Ba6In4AsP7 in P1, triclinic; DFT (r2SCAN); directionally averaged hole effective mass (harmonic mean): 0.424 m₀; highest Gamma-point phonon wavenumber of the calculated cell: 314.1 1/cm; ΔE_mix vs. C2/c Ba3In2P4 and C2/c Ba3In2As4: -3.103 meV per atom
Rb2TaMnF6 in Fm-3m, cubic; DFT (r2SCAN); ΔH_f: -2.64 eV atom⁻¹
CuSnO3 in Pnma, orthorhombic; DFT (PBEsol); ΔH_f: -1.09 eV atom⁻¹
CoIn2SnBi in P3m1, trigonal; revTPSS; calculated band gap E_g: 0.00 eV